1. Tl2SiSTe2 in I4mm: PBEsol enthalpy of formation -0.13 eV atom⁻¹
2. ordered Ca2IrRhAl0.5Ga0.5 in C2, No. 5: HSE06 (remark: doubtful: it includes the strain energy of another functional's geometry) enthalpy of formation -0.66 eV atom⁻¹
3. AgCoI4 in C2, No. 5: SOGGA11 (remark: doubtful: it includes the strain energy of another functional's geometry) enthalpy of formation 0.17 eV atom⁻¹
4. Zr5SnN8 in F-43m, No. 216: PET-OMAD-S (machine-learned potential) enthalpy of formation -1.38 eV atom⁻¹
5. B5P2AsSb2 in R3m: HSE06 (remark: doubtful: it includes the strain energy of another functional's geometry) enthalpy of formation 0.05 eV atom⁻¹
6. Rb3Cs3Cd6AsP5 in P31m: MS0 (remark: doubtful: it includes the strain energy of another functional's geometry) enthalpy of formation -0.37 eV atom⁻¹
7. Ni3N2 in R-3c, No. 167: LDA (remark: doubtful: it includes the strain energy of another functional's geometry) enthalpy of formation 0.23 eV atom⁻¹
8. ordered Ta0.5Nb0.5W2Mo in P-4m2, No. 115: OFR2 (remark: doubtful: it includes the strain energy of another functional's geometry) enthalpy of formation -0.10 eV atom⁻¹